Computed values

CH2C(CH2)CH2O adsorbed on the Ru(0001) surface; r2SCAN+rVV10//rev-vdW-DF2 (remark: the same calculation in rev-vdW-DF2 missed its lab check); formation energy taking CH4(g), H2O(g) and H2(g) as reference states 2.85 eV
BN adsorbed on the Mo(110) surface; optB88-vdW//rev-vdW-DF2 (remark: the same calculation in rev-vdW-DF2 missed its lab check); formation energy taking BH3(g), NH3(g) and H2(g) as reference states -2.34 eV